Simulation summary

amorphous InGaZnO4 of low density (5.24 g/cm³), O atom (neighbours Zn at 2.06 Å (which has 4 O), Ga at 2.09 Å (5 O), In at 2.15 Å (3 O), In at 2.19 Å (5 O); 4.33 Å from the defect) at an O vacancy holding one H (charge 0; as H on metal; the missing O was bonded to 2 In and 1 Ga; nearest metals Ga at 1.9 Å, In at 2.3 Å, In at 2.4 Å, In at 2.9 Å and Ga at 3.2 Å) by HSE06 on r²SCAN geometries (remark: not checked against measurements; a learned potential made the glass; this form is never the stable one in HSE06) => ¹⁷O isotropic hfcc -111 MHz, smallest-magnitude principal value of the ¹⁷O hyperfine tensor -98.0 MHz, ¹⁷O hyperfine tensor eigenvalue of second-largest magnitude -99.0 MHz, ¹⁷O hyperfine coupling Azz (largest-magnitude principal value) -136 MHz